Computed values

formula	space group	functional	remark	total magnetic moment per atom [μB/atom]
trigonal Rb2KAu7	P3m1	r²SCAN	-	0.00
CrO$_{3}$SbSr$_{3}$	P6$_{3}$/m, #176	r²SCAN+rVV10	-	0.00
NaSb$_{3}$Zn$_{4}$	P6$_{3}$/mmc, #194	r²SCAN	-	0.00
Li$_{2}$NNi	P6/mmm, #191	GGA-PBE	-	0.00
Ac2CoMnO6	C2/m	r²SCAN+U	-	0.60
I$_{5}$InSn$_{2}$	I4/mcm, #140	r²SCAN+rVV10	-	0.00
F$_{2}$OPb$_{2}$	P4$_{2}$/mcm, #132	HSE	-	0.00
AlCoGdLaO$_{6}$	P$\bar{1}$, #2	r²SCAN+U	the magnetic order is undecided	0.00